Q: What does PBEsol ΔSCF on HSE06 geometries give for a Si atom (bonded to 4 O at 1.61 to 1.63 Å; 3.0 Å from the defect's centre; 5.3 Å into the amorphous SiO2 from the interface) at a Si dangling bond (backed by three O) (charge 0; spin moment 1 μB; 3.1 Å into the amorphous SiO2 from the interface) in a stack of SiO2 on Si(001) (remark: atoms' shifts narrowly missed their lab check; one small model of the interface; the frozen core made Si's shifts 12% too large in test molecules; includes this model's interface dipole)?
A: The initial-state part of the Si 2p shift (relative to the mean line inside the Si without the defect) is 1.53 eV and the final-state (screening) part of the Si 2p shift (relative to the mean line inside the Si without the defect) is 2.29 eV.

Q: What does r²SCAN ΔSCF give for a sulfur–aluminum defect pair (SSi–AlSi) in Si (charge +1, atom: Si with 3 Si at 2.35 to 2.37 Å and 1 S at 2.39 Å, 2.4 Å from the defect) (remark: such values missed their lab check; one k-point can split like atoms by about 0.3 eV; the frozen core may make Si's shifts 10 to 20% too large)?
A: The initial-state part of the Si 2p shift (relative to the perfect crystal) is 1.35 eV.